First-principles data

According to HSEsol, KAgZrF6 [P312] has a calculated largest eigenvalue gap in the neighborhood of the Fermi level of 5.412 eV and a calculated HOMO-LUMO gap of 5.412 eV.

At the GGA-PBEsol level, Ir at the Co position (Ir_{Co}) (site 1 of 8) in NbVCo2Ge2 [Pm] (1/16 substitution) shows a calculated largest eigenvalue gap in the neighborhood of the Fermi level of 0.662 eV and a calculated HOMO-LUMO gap of 0.662 eV.

At the DD-r2SCANH level, N at the P position (N_{P}) in langasite-type Pb3Mn3P2TeO14 (1/4 substitution) (remark: not the ground state) shows a calculated largest eigenvalue gap in the neighborhood of the Fermi level of 4.806 eV, a calculated HOMO-LUMO gap of 4.806 eV, a total spin moment ms of the cell of 30 μB and a maximum local spin moment of 4.324 μB.

According to B1WC, cinnabar mercury(II) telluride has a calculated largest eigenvalue gap in the neighborhood of the Fermi level of 1.436 eV and a calculated HOMO-LUMO gap of 1.436 eV. When HgTe (zincblende, F-43m) is measured, the band gap is 0.0 eV (298 K, zero-gap, direct).

According to PBEsol+D3, Se substituting for P (site 2 of 5) in InAl4P5 [Cm] (20% Se) has a calculated largest eigenvalue gap in the neighborhood of the Fermi level of 1.434 eV and a calculated HOMO-LUMO gap of 0.000 eV.

At the r2SCAN meta-GGA level, H at the O position (H_{O}) (site 2 of 4) in Na4GeO4 (sodium orthogermanate) [P-1] (1/16 substitution) shows a calculated largest eigenvalue gap in the neighborhood of the Fermi level of 3.601 eV and a calculated HOMO-LUMO gap of 0.000 eV.

According to GGA-PBEsol, Hg at the In position (Hg_{In}) (site 2 of 3) in YSc3In3N7 [Cm] (1/9 substitution) has a calculated largest eigenvalue gap in the neighborhood of the Fermi level of 1.373 eV and a calculated HOMO-LUMO gap of 0.000 eV.

According to HSE06 hybrid DFT, Al5P3AsSb [R3m] has a calculated largest eigenvalue gap in the neighborhood of the Fermi level of 0.727 eV and a calculated HOMO-LUMO gap of 0.727 eV.

According to DD-RSH-CAM, SrAlVO5 [C2/c] has a calculated largest eigenvalue gap in the neighborhood of the Fermi level of 5.918 eV and a calculated HOMO-LUMO gap of 5.918 eV.

According to TPSSh, As substituting for Sb in Y3Cu3Sb4 [I-43d] (1 in 16) has a calculated largest eigenvalue gap in the neighborhood of the Fermi level of 0.739 eV and a calculated HOMO-LUMO gap of 0.739 eV.

At the r2SCAN+D3(BJ) level, a neutral As vacancy (site 1 of 4) in Ga3BAs4 [P1] (32-atom cell) shows a calculated largest eigenvalue gap in the neighborhood of the Fermi level of 0.547 eV and a calculated HOMO-LUMO gap of 0.000 eV.

At the GGA-PBEsol level, MgCd3S3Te [Cm] shows a calculated largest eigenvalue gap in the neighborhood of the Fermi level of 0.545 eV and a calculated HOMO-LUMO gap of 0.545 eV.

At the HSE06 hybrid DFT level, Cs4LiNi5S8 [Pm] (close pair) shows a calculated largest eigenvalue gap in the neighborhood of the Fermi level of 2.044 eV and a calculated HOMO-LUMO gap of 0.000 eV.

At the rev-vdW-DF2 level, a neutral interstitial O atom (O_{i}) in LaHBr2 [P63/mmc] (32-atom supercell) shows a calculated largest eigenvalue gap in the neighborhood of the Fermi level of 3.608 eV and a calculated HOMO-LUMO gap of 3.608 eV.

At the DD-PBE0 level, Pt at the Mg position (Pt_{Mg}) (6-fold site) in ordered inverse spinel dimagnesium titanate (1/8 substitution) shows a calculated largest eigenvalue gap in the neighborhood of the Fermi level of 3.620 eV and a calculated HOMO-LUMO gap of 3.620 eV.

At the DD-r2SCANH level, a neutral Al vacancy (site 5 of 5) in Al5As2Sb3 [R3m] (40-atom cell) (remark: doubtful: the moment doesn't fit the electron count, so bands are partly filled on this k-mesh) shows a calculated largest eigenvalue gap in the neighborhood of the Fermi level of 0.497 eV, a calculated HOMO-LUMO gap of 0.000 eV, a total spin moment ms of the cell of 1.496 μB and a maximum local spin moment of 0.338 μB.

According to HSE06 hybrid DFT, Ge at the As position (Ge_{As}) (site 4 of 4) in Ga7PAs4Sb2 [Imm2] (1/8 substitution) has a calculated largest eigenvalue gap in the neighborhood of the Fermi level of 0.800 eV and a calculated HOMO-LUMO gap of 0.000 eV.

According to DSH, Mn substituting for Y in Y3ScO6 [R-3] (8.33% Mn) has a calculated largest eigenvalue gap in the neighborhood of the Fermi level of 5.280 eV, a calculated HOMO-LUMO gap of 5.280 eV, a total spin moment ms of the cell of 4 μB and a maximum local spin moment of 3.677 μB.

At the HSE06 hybrid DFT level, Ti at the In position (Ti_{In}) in In4PAs2Sb [I-42m] (1/16 substitution) (remark: doubtful) shows a calculated largest eigenvalue gap in the neighborhood of the Fermi level of 0.837 eV.

At the mBEEF level, Bi at the Se position (Bi_{Se}) (site 2 of 3) in Rb2Sb2SSe3 [P1] (1/12 substitution) shows a calculated largest eigenvalue gap in the neighborhood of the Fermi level of 1.049 eV and a calculated HOMO-LUMO gap of 0.484 eV.

According to DSH, C substituting for B in Rb2B2Se7 [P-1] (1 in 8) has a calculated largest eigenvalue gap in the neighborhood of the Fermi level of 2.050 eV, a calculated HOMO-LUMO gap of 2.050 eV, a total spin moment ms of the cell of 1 μB and a maximum local spin moment of 0.343 μB.

At the vdW-DF3-opt2 level, Cr at the W position (Cr_{W}) in a sheet of WMoTe4 (1/6 substitution) shows a calculated largest eigenvalue gap in the neighborhood of the Fermi level of 0.810 eV and a calculated HOMO-LUMO gap of 0.810 eV.

At the SCAN0 level, HgZnSe2 [P3m1] shows a calculated largest eigenvalue gap in the neighborhood of the Fermi level of 1.211 eV and a calculated HOMO-LUMO gap of 1.211 eV.

At the HSE06 hybrid DFT level, P substituting for S (site 2 of 4) in Ag2CdSnS4 [Pm] (1 in 16) shows a calculated largest eigenvalue gap in the neighborhood of the Fermi level of 0.819 eV and a calculated HOMO-LUMO gap of 0.000 eV.

At the HSE06 hybrid DFT level, Ga6AlAs5Sb2 [I-4m2] shows a calculated largest eigenvalue gap in the neighborhood of the Fermi level of 1.079 eV and a calculated HOMO-LUMO gap of 1.079 eV.

According to MS-PBEl, CuAu-ordered copper indium disulfide [P-4m2] has a calculated largest eigenvalue gap in the neighborhood of the Fermi level of 0.245 eV and a calculated HOMO-LUMO gap of 0.245 eV. In experiments on CuInS2 (chalcopyrite, I-42d), the band gap is 1.55 eV.

At the DFT-LDA level, Au substituting for Zn in RbLiZnO2 [C2/m] (1 in 6) shows a calculated largest eigenvalue gap in the neighborhood of the Fermi level of 1.665 eV and a calculated HOMO-LUMO gap of 0.166 eV.

At the HSE12s level, PdGeS [Pca21] shows a calculated largest eigenvalue gap in the neighborhood of the Fermi level of 0.438 eV and a calculated HOMO-LUMO gap of 0.438 eV.

According to GGA-PBEsol, a neutral Mg-site vacancy (V_{Mg}) in MgY2O4 [Imma] (28-atom supercell) (remark: doubtful: the cell, or its vacuum, may be too small for this result) has a calculated largest eigenvalue gap in the neighborhood of the Fermi level of 3.194 eV and a calculated HOMO-LUMO gap of 0.224 eV.

According to DD-RSH-CAM, Cd4S3Te [Pm] has a calculated largest eigenvalue gap in the neighborhood of the Fermi level of 1.590 eV and a calculated HOMO-LUMO gap of 1.590 eV.

At the evGW@r2SCAN level, Rb3KCu2P2 [Pm] shows a calculated largest eigenvalue gap in the neighborhood of the Fermi level of 2.017 eV and a calculated HOMO-LUMO gap of 2.017 eV.

At the SCAN+rVV10 level, Se at the Mg position (Se_{Mg}) in MgC2 (magnesium dicarbide) [P42/mnm] (1/16 substitution) shows a calculated largest eigenvalue gap in the neighborhood of the Fermi level of 1.774 eV and a calculated HOMO-LUMO gap of 1.774 eV.